transition-state theory on rev-vdW-DF2//r2SCAN+rVV10 run on Cu (111), bare, reaction HfCl4 → HfCl3* + Cl* at a full inhibitor layer of diethyl disulfide (bound by Et2S2 → 2 C2H5S*; 2.7 per nm²), less one molecule per cell,, 1.48 nm² cell, gas at 10 Pa (remark: not checked against measurements; the inhibitors move aside, over an unknown barrier; the product can fall back, so it assumes a further step that takes 1 s; the reference layer relaxed to a lower form; with estimated vibrations) finished: lg(r_net / s⁻¹) per site, competing pathways excluded, T = 150 °C = -0.4, lg(r_net / s⁻¹) per site, competing pathways excluded, T = 250 °C = -0.2, lg(r_net / s⁻¹) per site, competing pathways excluded, T = 350 °C = -0.9
transition-state theory on ωB97M-V//r2SCAN+rVV10 run on amorphous HfO2 with 6.7 OH per nm², reaction O-H* + HfCpCl3 → O-Hf(C5H5)Cl2* + HCl (HfCpCl3 = trichloro(cyclopentadienyl)hafnium) at a full inhibitor layer of butanethiol (bound by BuSH + OH* → C4H9S* + H2O; 3.3 per nm²), 1.19 nm² cell, gas at 10 Pa (remark: not checked against measurements; from a constrained structure, not a true saddle; one patch of a glass that a learned potential made; with estimated vibrations) finished: Arrhenius activation energy at 250 °C, relative to the adsorbed state = 1.15 eV, log10 of the rate constant from the adsorbed state in s⁻¹ at 250 °C = 1.1, log10 of the reactive uptake coefficient at 250 °C = -2.5
transition-state theory on rev-vdW-DF2//r2SCAN+rVV10 run on bare TiN(100), reaction [C8H17S]* + Ru(EtCp)2 → EtCp* + [C8H17S]Ru(EtCp) (Ru(EtCp)2 = bis(ethylcyclopentadienyl)ruthenium) at a full inhibitor layer of 1-octanethiol (bound by OctSH → C8H17S* + ½ H2; 5.6 per nm²), 1.78 nm² cell, gas at 10 Pa (remark: not checked against measurements; from a constrained structure, not a true saddle; its electronic state is in doubt; with estimated vibrations) finished: log10 of the rate constant from the adsorbed state in s⁻¹ at 250 °C = -114.8
transition-state theory on optB88-vdW//r2SCAN+rVV10 run on W (110), bare, reaction Hf(NMe2)4 → Hf(NMe2)3* + NMe2* (Hf(NMe2)4 = tetrakis(dimethylamido)hafnium) at a full inhibitor layer of octylphosphonic acid (bound by OctPO3H2 → PC8H18O3* + ½ H2; 5.4 per nm²), less one molecule per cell,, 1.48 nm² cell, gas at 10 Pa (remark: not checked against measurements; a surface atom is drawn up, over an unknown barrier; from a constrained structure, not a true saddle; the inhibitors move aside, over an unknown barrier; the reference layer relaxed to a lower form; with estimated vibrations) finished: log10 of the rate constant from the adsorbed state in s⁻¹ at 250 °C = -87.7
RPBE//r2SCAN+rVV10 run on bare Ru(0001), reaction MoO2(acac)2 → MoO2(acac)* + acac* (MoO2(acac)2 = bis(acetylacetonato)dioxomolybdenum), 1.57 nm² cell (remark: r2SCAN+rVV10 missed its lab check on barriers; a bond of the adsorbed molecule is much longer than in the gas; a higher saddle may lie on the way; an unconfirmed saddle) finished: activation energy Ea referenced to the adsorbed state = 0.50 eV
transition-state theory on ωB97M-V//r2SCAN+rVV10 run on Si(100)-2×1 fully covered by H–Si–Si–OH dimers with the same orientation along the row, methoxo(methyl)bis(methylcyclopentadienyl)hafnium adsorbed, 1.18 nm² cell, gas at 10 Pa (remark: not checked against measurements) finished: log10 of the equilibrium fractional coverage by the intact molecule at 250 °C, ignoring reactions = -6.2
transition-state theory on ωB97M-V//r2SCAN+rVV10 run on amorphous SiO₂ with 4.1 OH/nm², reaction [C8H17O3P]H* + Ru(EtCp)2 → [C8H17O3P]Ru(EtCp)* + EtCpH (Ru(EtCp)2 = bis(ethylcyclopentadienyl)ruthenium) at a full inhibitor layer of octylphosphonic acid (bound by OctPO3H2 + OH* → PC8H18O3* + H2O; 4.1 per nm²), less one molecule per cell,, 1.45 nm² cell, gas at 10 Pa (remark: not checked against measurements; one patch of a glass that a learned potential made; the reference layer relaxed to a lower form; the separated products may be too high; the slab has a lower form; with estimated vibrations) finished: Arrhenius desorption energy E_des of the gaseous product, T = 250 °C = 1.59 eV, log10 of the first-order rate constant for desorption of the gaseous product in s⁻¹ at 250 °C = 5.2
transition-state theory on optB88-vdW//r2SCAN+rVV10 run on amorphous WO₃, OH coverage 4.1 nm⁻² (native WOx model), tricarbonyl(trimethylenemethane)ruthenium adsorbed on a full inhibitor layer of 3-hexyne (bound by hexyne + H* → C6H11*; 2.7 per nm²), less one molecule per cell,, 1.46 nm² cell (remark: not checked against measurements; one patch of a glass that a learned potential made; with estimated vibrations) finished: kB T² d ln k_des/dT for molecular desorption at 250 °C = 0.79 eV, lg(k_des/s⁻¹), molecular desorption, T = 150 °C = 8.1, lg(k_des/s⁻¹), molecular desorption, T = 250 °C = 9.9, lg(k_des/s⁻¹), molecular desorption, T = 350 °C = 11.2
optB88-vdW//r2SCAN+rVV10 run on wurtzite CoO(0001) with 5.7 bridging OH per nm² (a model of cobalt's native oxide), reaction O-H* + MoO2Cl2 → O-MoO2Cl* + HCl at a full inhibitor layer of acetylacetone (enol) (bound by Hacac + OH* → C5H7O2* + H2O; 2.8 per nm²), 1.40 nm² cell (remark: not checked against measurements; this method nearly closes the oxide's gap) finished: reaction energy from the separated reactants to the separated products = -0.95 eV
transition-state theory on rev-vdW-DF2//r2SCAN+rVV10 run on β-Si3N4(0001) with 6.0 Si-H and 6.0 NH per nm², reaction Si-H* + Hf(NMe2)4 → Si-NMe2* + HfH(NMe2)3 (Hf(NMe2)4 = tetrakis(dimethylamido)hafnium), 1.50 nm² cell, gas at 10 Pa (remark: this method missed its lab check on sticking probabilities; with estimated vibrations) finished: log10 of the rate constant from the adsorbed state in s⁻¹ at 250 °C = -2.6
optB88-vdW//r2SCAN+rVV10 run on model native oxide of Mo: a-MoO₃, 4.1 OH nm⁻², reaction Hf(MeCp)2Me2 → HfC13H17* + CH3* (Hf(MeCp)2Me2 = dimethylbis(methylcyclopentadienyl)hafnium), 1.46 nm² cell (remark: r2SCAN+rVV10 missed its lab check on barriers; a higher saddle may lie on the way; a spin crossing wasn't calculated; its electronic state is in doubt; one patch of a glass that a learned potential made; the path was followed in a higher electronic state) finished: activation energy Ea referenced to the adsorbed state = 0.76 eV, ETS relative to the separated reactants = -0.39 eV
r2SCAN+rVV10 run on rutile SnO₂(110) with 4.7 nm⁻² terminal OH and 4.7 nm⁻² bridging OH, reaction Ru(tmm)(CO)3 → Ru(tmm)(CO)2* + CO (Ru(tmm)(CO)3 = tricarbonyl(trimethylenemethane)ruthenium), 1.29 nm² cell (remark: sensitive to the slab's thickness) finished: Ru–O bond length of the newly formed bond in the product = 2.25 Å
ωB97M-V//r2SCAN+rVV10 run on amorphous Al2O3 with 7.2 OH per nm², reaction [C2H3O2]* + MoO2(acac)2 → acac* + [C2H3O2]MoO2(acac)* (MoO2(acac)2 = bis(acetylacetonato)dioxomolybdenum) at a full inhibitor layer of acetic acid (bound by AcOH + OH* → C2H3O2* + H2O; 5.4 per nm²), less one molecule per cell,, 1.11 nm² cell (remark: not checked against measurements; one patch of a glass that a learned potential made; the reference layer relaxed to a lower form; the slab has a lower form) finished: E(adsorbed products) − E(separated reactants) = 0.29 eV